TiV2SSe5 (P3m1)
functional: SCAN+rVV10
magnetic moment per atom: 0.23 μB/atom

Mg₂MnSe₃ (Imm2), moments aligned ↑↑↓
functional: DFT-HSE06
magnetic moment per atom: 0.28 μB/atom

Co₂Rh₃Al₃ (P4/mmm)
functional: DFT-PBEsol
magnetic moment per atom: 0.43 μB/atom

Ba₃Co₂O₆ (I4/mmm)
functional: DFT-r2SCAN
magnetic moment per atom: 0.61 μB/atom

MoNi₇ (Fm3̄m)
functional: DFT-HSE06
remark: doubtful: the run may have ended in a false, metastable or unconverged electronic or spin state
magnetic moment per atom: 0.33 μB/atom

alpha-Fe₂O₃, at 5 GPa
functional: HSE12s
remark: doubtful: the result may owe much to the strain of another method's geometry
magnetic moment per atom: 0.40 μB/atom
experiment: Fe2O3 (α (hematite), R-3c) at ambient pressure: saturation moment per atom = 0.002 μB (in a saturating field, along perpendicular to [111], weak ferromagnetic moment of canted antiferromagnet)

Co₅Ni₃ (Cmmm), uniaxially strained by +2.25% along [100]
functional: DFT (LDA)
magnetic moment per atom: 1.25 μB/atom

Mo3Se2S2 (C2/m), on the lattice of Bi3Se2S2
functional: SCAN+rVV10
magnetic moment per atom: 1.43 μB/atom

LiHoO₂ (R3̄m)
functional: r2SCAN0
magnetic moment per atom: 1.00 μB/atom

NbCo₄Pt (F4̄3m)
functional: DFT-r2SCAN
magnetic moment per atom: 1.10 μB/atom

Ta₃MoCo₂Cu₂ (P4mm)
functional: DFT-PBEsol
magnetic moment per atom: 0.09 μB/atom

C2CuN2Se2 (C2/m), at 1 GPa
functional: rVV10
remark: doubtful
magnetic moment per atom: 0.00 μB/atom